{"compound": "ScSb₃Te₆", "space_group": "No. 166", "method": "r2SCAN+rVV10", "calculated density [g/cc]": 6.03, "energy relative to competing phases [meV/atom]": 8, "E_coh per atom [eV per atom]": 3.21}
{"compound": "RbK₂CrO₄", "space_group": "No. 42", "method": "r2SCAN+U", "calculated density [g/cc]": 3.17, "energy relative to competing phases [meV/atom]": 38}
{"compound": "CuZn₂GaTe₄", "space_group": "No. 121", "method": "HSE06+D3", "total magnetic moment per atom [Bohr magnetons per atom]": 0.00}
{"compound": "Tb₅NiS₄", "space_group": "No. 12", "method": "r2SCAN", "V/N [Å³ per atom]": 21.6}